Computed values

Calculations on an O atom (bonded to 4 In; 3.97 Å from the defect) at interstitial H (charge +1; as a hydroxyl; nearest metals Ga at 2.4 Å, In at 2.7 Å, Ga at 2.8 Å, Zn at 2.9 Å and In at 3.5 Å) in amorphous InGaZnO4 of low density (5.53 g/cm³) with r²SCAN (remark: not checked against measurements; a learned potential made the glass; without the cell's charged background, about 0.2 eV higher per unit of positive charge; with the core hole its sign may differ) yield a ΔEB(O 1s, initial state) with respect to the pristine-film O average of 0.15 eV and a change in the atom's initial-state O 1s binding energy on introducing the defect of 0.08 eV.